compound & symmetry & method & result \\
\hline
Rb$_2$PH & #62 & r2SCAN+rVV10 shifted to the HSE06 gap & refractive index at long wavelengths 1.92; electronic permittivity 3.69; refractive index at 589 nm 2.19; birefringence at long wavelengths 0.077; birefringence at 589 nm 0.203; onset of direct absorption at 1 per μm 2.19 eV \\
cubic cesium lead chloride & #221 & r2SCAN+rVV10 shifted to the HSE06 gap & refractive index at long wavelengths 1.93; electronic permittivity 3.71; refractive index at 589 nm 2.04; onset of direct absorption at 1 per μm 2.68 eV; theoretical onset above band gap 0.03 eV; onset of direct absorption at 10 per μm 3.56 eV \\
CsLa3CBr6 & C2/m & r2SCAN+rVV10 shifted to the HSE06 gap & refractive index at long wavelengths 2.56; electronic permittivity 6.53; refractive index at 589 nm 2.02; birefringence at long wavelengths 0.544; birefringence at 589 nm 0.734; onset of direct absorption at 1 per μm 1.05 eV \\
NaLi$_2$RhF$_6$ & #146 & r2SCAN shifted to the HSE06 gap & refractive index at long wavelengths 1.53; electronic permittivity 2.33; refractive index at 589 nm 1.54; birefringence at long wavelengths 0.006; birefringence at 589 nm 0.006; Abbe number 56 \\
ScIrF6 & R-3 & r2SCAN shifted to the HSE06 gap+SOC & refractive index at long wavelengths 1.63; electronic permittivity 2.64; refractive index at 589 nm 1.65; birefringence at long wavelengths 0.022; birefringence at 589 nm 0.025; Abbe number 45 \\
K2HoWO4(PO4) & Ibca & r2SCAN shifted to the HSE06 gap & refractive index at long wavelengths 1.70; electronic permittivity 2.87; refractive index at 589 nm 1.72; birefringence at long wavelengths 0.031; birefringence at 589 nm 0.033; Abbe number 51 \\
cesium hexafluorostannate (Cs$_2$SnF$_6$) & #164 & r2SCAN shifted to the HSE06 gap & refractive index at long wavelengths 1.49; electronic permittivity 2.21; refractive index at 589 nm 1.50; birefringence at long wavelengths 0.012; birefringence at 589 nm 0.013; Abbe number 88 \\
TlFe2Se2 & Cmcm & r2SCAN shifted to the HSE06 gap & refractive index at long wavelengths 3.49; electronic permittivity 12.2; refractive index at 589 nm 3.82; birefringence at long wavelengths 0.684; birefringence at 589 nm 1.245; onset of direct absorption at 1 per μm 1.04 eV \\